r2SCAN+rVV10 run on (101) surface of α-cristobalite SiO2 with 4.9 Q³ silanols/nm², loss peak (mostly the O-H stretch of weakly hydrogen-bonded OH bonded to Si; the lower in wavenumber of 2 such) in the infrared difference spectrum (after less before, reacting groups only, field normal to the surface, 20 cm-1 line width) of the step O-HfI3* + H2O → O-HfI2(OH)* + HI (earlier: HfI4 binds at O-H and loses I as HI), 1.6 nm² surface cell (remark: not checked against measurements; the product may have lower forms) finished: IR int. loss (normalized per cell, height-matched single line) = 120 km/mol